Task: estimate the r²SCAN+rVV10 result for intermetallic Na2SnBi (space group P4/mmm, #123).
Answer: density 5.82 g/cm³, energy above competing phases 59 meV/atom, cohesive energy 2.36 eV/atom and states at Fermi level 0.40 per eV per atom

Q: What does r²SCAN give for calcium lanthanum cobalt hydride (CaLaCo2H6) (space group Fm-3m, #225)?
A: The density is 5.38 g/cm³, the energy above competing phases is 90 meV/atom, the cohesive energy is 3.39 eV/atom and the states at Fermi level is 0.32 per eV per atom.

Task: estimate the r²SCAN result for nickel beryllium germanide (Ni8BeGe3) (space group Pm, #6).
Answer: density 8.77 g/cm³, energy above competing phases 23 meV/atom, cohesive energy 4.64 eV/atom and states at Fermi level 0.33 per eV per atom

Task: estimate the r²SCAN result for intermetallic SmLu2Bi3 (space group P-3m1, #164).
Answer: density 10.09 g/cm³, energy above competing phases 3 meV/atom and states at Fermi level 0.12 per eV per atom

Q: What does r²SCAN give for GdB3O6 (space group C2/m, #12)?
A: The density is 4.06 g/cm³, the energy above competing phases is 66 meV/atom and the cohesive energy is 6.84 eV/atom.

Q: What does r²SCAN+rVV10 give for bismuth arsenide (Bi13As2) (space group C2/m, #12)?
A: The density is 9.60 g/cm³, the cohesive energy is 2.56 eV/atom and the states at Fermi level is 0.472 per eV per atom.

Q: What does r²SCAN give for intermetallic Mg2Ni9Ga8 (space group R-3m, #166)?
A: The density is 7.44 g/cm³, the energy above competing phases is -3 meV/atom, the cohesive energy is 3.96 eV/atom and the states at Fermi level is 0.38 per eV per atom.

Task: estimate the r²SCAN+rVV10 result for magnesium beryllium selenide (MgBe3Se4) (space group I-42m, #121).
Answer: density 3.99 g/cm³, energy above competing phases 59 meV/atom and cohesive energy 4.05 eV/atom

Task: estimate the r²SCAN result for platinum aluminum oxide (PtAlO4) (space group I41md, #109).
Answer: density 8.03 g/cm³, cohesive energy 5.12 eV/atom and states at Fermi level 0.127 per eV per atom

Q: What does r²SCAN give for FeGa2Al (space group P42/mnm)?
A: The density is 5.98 g/cm³, the energy above competing phases is 34 meV/atom and the cohesive energy is 3.60 eV/atom.

Q: What does r²SCAN give for intermetallic Sc4MgAg3 (space group Pmmm, #47)?
A: The density is 5.32 g/cm³, the energy above competing phases is 10 meV/atom, the cohesive energy is 3.51 eV/atom and the states at Fermi level is 0.78 per eV per atom.

Task: estimate the r²SCAN result for YScTe2Se2 (space group P-1).
Answer: density 5.42 g/cm³, energy above competing phases 78 meV/atom and cohesive energy 4.48 eV/atom

Q: What does r²SCAN give for Sc3Rh4In (space group Im-3m)?
A: The density is 8.39 g/cm³, the energy above competing phases is -7 meV/atom, the cohesive energy is 5.54 eV/atom and the states at Fermi level is 0.23 per eV per atom.

Q: What does r²SCAN give for KBaSb (space group F-43m)?
A: The density is 3.53 g/cm³, the energy above competing phases is 40 meV/atom and the cohesive energy is 2.79 eV/atom.

Task: estimate the r²SCAN result for scandium nickel arsenide (Sc2NiAs2) (space group P63mc, #186) (nonmagnetic calculation).
Answer: density 5.66 g/cm³, cohesive energy 4.96 eV/atom and states at Fermi level 0.109 per eV per atom

Q: What does r²SCAN give for calcium vanadium oxide (CaV4O11) (space group C2/m, #12)?
A: The density is 3.38 g/cm³, the energy above competing phases is 31 meV/atom and the cohesive energy is 5.89 eV/atom.